First-principles data

the W monomer on Ta(110) with a quarter of the first-layer atoms replaced by Mg was studied in r2SCAN+rVV10 (remark: this method missed its lab check on metal adatoms; the added element's arrangement is assumed; one such structure, met by chance), where its adsorption energy from the free atom, once it has entered or rearranged the surface equals -8.675 eV.
one V atom adsorbed on Si(111) with each topmost Si atom capped by a single Cl was studied in r2SCAN+rVV10 (remark: this method missed its lab check on metal adatoms; a lower site may have been missed; one such structure, met by chance), where its adsorption energy from the free atom, once it has entered or rearranged the surface equals -4.005 eV.
a lone Pd adatom at a square-microfaceted A step on Al(111) was studied in r2SCAN+rVV10 (remark: this method missed its lab check on metal adatoms; one such structure, met by chance), where its adsorption energy from the free atom, once it has entered or rearranged the surface equals -5.725 eV.
Within r2SCAN+rVV10, a Ti adatom on bare InP(110) (remark: this method missed its lab check on metal adatoms; one such structure, met by chance) is found to have an adsorption energy from the free atom, once it has entered or rearranged the surface of -4.320 eV.
a single Ir adatom on bare wurtzite ZnO(10-10) was studied in r2SCAN+rVV10 (remark: this method missed its lab check on metal adatoms; one such structure, met by chance), where its adsorption energy from the free atom, once it has entered or rearranged the surface equals -3.394 eV.